| Compound | Case | Theory | Result |
|---|---|---|---|
| aqueous [Ti(C4H6NO4)(OH)3(H2O)] complex | distorted octahedral, singlet, ligand bound by 1 amine N and 1 carboxyl O, protonated at carboxyl O; ligand, in any protonation state: L-aspartate | B3LYP-D4/C-PCM with no outer waters | O–H bond length of the H with the most positive partial charge 0.974 angstrom; zero-point vibrational energy 466.1 kJ/mol; number of atoms coordinated to Ti 6 |
| aqueous [Au(OH)2(H2O)2]⁺ | square planar, singlet | B3LYP-D4/C-PCM with no outer waters | O–H bond length of the H with the most positive partial charge 0.977 angstrom; zero-point vibrational energy 205.7 kJ/mol; number of atoms coordinated to Au 4 |
| [TaOCl2(OH)3]²⁻(aq) | distorted octahedral singlet complex | B3LYP-D4/C-PCM with no outer waters | O–H bond length of the H with the most positive partial charge 0.968 angstrom; zero-point vibrational energy 112.0 kJ/mol; number of atoms coordinated to Ta 6 |
| Al(C5H7O2)2(H2O)2⁺ (aq) | octahedral, singlet, ligand bound by 4 carbonyl O; ligand, in any protonation state: acetylacetonate | B3LYP-D4/C-PCM with no outer waters | O–H bond length of the H with the most positive partial charge 0.972 angstrom; zero-point vibrational energy 725.0 kJ/mol; number of atoms coordinated to Al 6 |
| Ga(CH3N5)(OH)(H2O)4²⁺ (aq) | octahedral, singlet, ligand bound by 1 ring N, protonated at ring N; ligand, in any protonation state: 5-aminotetrazolate | B3LYP-D4/C-PCM with no outer waters | O–H bond length of the H with the most positive partial charge 0.973 angstrom; zero-point vibrational energy 471.9 kJ/mol; number of atoms coordinated to Ga 6 |
| [In(NH3)5(H2O)]³⁺(aq) | singlet octahedral complex | B3LYP-D4/C-PCM with no outer waters | O–H bond length of the H with the most positive partial charge 0.972 angstrom; zero-point vibrational energy 567.4 kJ/mol; number of atoms coordinated to In 6 |
| Fe(C4H5NO4)(H2O)3⁺ (aq) | octahedral, sextet, ligand bound by 1 amine N and 2 carboxyl O; ligand, in any protonation state: iminodiacetate | B3LYP-D4/C-PCM with no outer waters | O–H bond length of the H with the most positive partial charge 0.973 angstrom; zero-point vibrational energy 460.2 kJ/mol; number of atoms coordinated to Fe 6 |
| aqueous [Ni(C2O4)(OH)(H2O)3]⁻ | octahedral, triplet, ligand bound by 2 carboxyl O; ligand, in any protonation state: oxalate | B3LYP-D4/C-PCM with no outer waters | O–H bond length of the H with the most positive partial charge 0.971 angstrom; zero-point vibrational energy 291.2 kJ/mol; number of atoms coordinated to Ni 6 |
| [Ge(C6H4O2)(OH)4]²⁻(aq) | octahedral, singlet, ligand bound by 2 phenolic O; ligand, in any protonation state: catecholate | B3LYP-D4/C-PCM with no outer waters | O–H bond length of the H with the most positive partial charge 0.968 angstrom; zero-point vibrational energy 366.8 kJ/mol; number of atoms coordinated to Ge 6 |
| aqueous [YCl(H2O)7]²⁺ | dodecahedral, singlet | B3LYP-D4/C-PCM with no outer waters | O–H bond length of the H with the most positive partial charge 0.970 angstrom; zero-point vibrational energy 444.8 kJ/mol; number of atoms coordinated to Y 8 |
| [Au(C3H4N2)(H2O)3]³⁺(aq) | square planar, singlet, ligand bound by 1 ring N, protonated at ring N; ligand, in any protonation state: imidazole | B3LYP-D4/C-PCM with no outer waters | O–H bond length of the H with the most positive partial charge 0.982 angstrom; zero-point vibrational energy 401.4 kJ/mol; number of atoms coordinated to Au 4 |
| water-solvated [Ir(NH3)(H2O)5]⁴⁺ cation | octahedral coordination, spin doublet | B3LYP-D4/C-PCM with no outer waters | O–H bond length of the H with the most positive partial charge 0.980 angstrom; zero-point vibrational energy 450.5 kJ/mol; number of atoms coordinated to Ir 6 |
| Ce(NH2O)(H2O)6²⁺ (aq) | distorted dodecahedral, doublet, ligand bound by 1 O on N and 1 amine N; ligand, in any protonation state: hydroxylamine | B3LYP-D4/C-PCM with no outer waters | O–H bond length of the H with the most positive partial charge 0.970 angstrom; zero-point vibrational energy 445.5 kJ/mol; number of atoms coordinated to Ce 8 |
| Al(SO4)(H2O)5⁺ (aq) | octahedral, singlet, ligand bound by 1 sulfuryl O; ligand, in any protonation state: sulfate | B3LYP-D4/C-PCM with no outer waters | O–H bond length of the H with the most positive partial charge 0.973 angstrom; zero-point vibrational energy 382.3 kJ/mol; number of atoms coordinated to Al 6 |
| Bi(C5H7O2)(H2O)6²⁺ (aq) | square antiprismatic, singlet, ligand bound by 2 carbonyl O; ligand, in any protonation state: acetylacetonate | B3LYP-D4/C-PCM with no outer waters | O–H bond length of the H with the most positive partial charge 0.972 angstrom; zero-point vibrational energy 666.9 kJ/mol; number of atoms coordinated to Bi 8 |
| aqueous [BiCl4(H2O)2]⁻ | octahedral, singlet | B3LYP-D4/C-PCM with no outer waters | O–H bond length of the H with the most positive partial charge 0.972 angstrom; zero-point vibrational energy 130.8 kJ/mol; number of atoms coordinated to Bi 6 |
| aqueous [Hg(SO4)(H2O)5] complex | octahedral, singlet, ligand bound by 1 sulfuryl O; ligand, in any protonation state: sulfate | B3LYP-D4/C-PCM with no outer waters | O–H bond length of the H with the most positive partial charge 0.972 angstrom; zero-point vibrational energy 361.0 kJ/mol; number of atoms coordinated to Hg 6 |
| aqueous-phase [WO2(HPO4)(OH)(H2O)2]− | distorted octahedral, singlet, ligand bound by 1 phosphoryl O, protonated at phosphoryl O; ligand, in any protonation state: phosphate | B3LYP-D4/C-PCM with no outer waters | O–H bond length of the H with the most positive partial charge 0.973 angstrom; zero-point vibrational energy 256.4 kJ/mol; number of atoms coordinated to W 6 |
| aqueous-phase [SbF3(OH)]− | singlet, see-saw structure | B3LYP-D4/C-PCM with no outer waters | O–H bond length of the H with the most positive partial charge 0.972 angstrom; zero-point vibrational energy 45.5 kJ/mol; number of atoms coordinated to Sb 4 |
| Ru(NCS)(H2O)5²⁺ (aq) | octahedral, doublet, ligand bound by 1 N; ligand, in any protonation state: thiocyanate | B3LYP-D4/C-PCM with no outer waters | O–H bond length of the H with the most positive partial charge 0.974 angstrom; zero-point vibrational energy 366.1 kJ/mol; number of atoms coordinated to Ru 6 |
| aqueous [MoO2(C6H5O3)(OH)(H2O)] complex | distorted octahedral, singlet, ligand bound by 1 carbonyl O and 1 phenolic O; ligand, in any protonation state: maltolate | B3LYP-D4/C-PCM with no outer waters | O–H bond length of the H with the most positive partial charge 0.971 angstrom; zero-point vibrational energy 384.5 kJ/mol; number of atoms coordinated to Mo 6 |
| Ru(NH2OH)2(OH)(H2O)3²⁺ (aq) | octahedral, doublet, ligand bound by 2 amine N, protonated at O on N ×2; ligand, in any protonation state: hydroxylamine | B3LYP-D4/C-PCM with no outer waters | O–H bond length of the H with the most positive partial charge 0.972 angstrom; zero-point vibrational energy 467.4 kJ/mol; number of atoms coordinated to Ru 6 |
| Pd(NH2OH)(OH)(H2O)2⁺ (aq) | square planar, singlet, ligand bound by 1 amine N, protonated at O on N; ligand, in any protonation state: hydroxylamine | B3LYP-D4/C-PCM with no outer waters | O–H bond length of the H with the most positive partial charge 0.974 angstrom; zero-point vibrational energy 281.7 kJ/mol; number of atoms coordinated to Pd 4 |
| aqueous [Pb(C6H4O2)(H2O)2] | distorted seesaw, singlet, ligand bound by 2 phenolic O; ligand, in any protonation state: catecholate | B3LYP-D4/C-PCM with no outer waters | O–H bond length of the H with the most positive partial charge 0.971 angstrom; zero-point vibrational energy 346.2 kJ/mol; number of atoms coordinated to Pb 4 |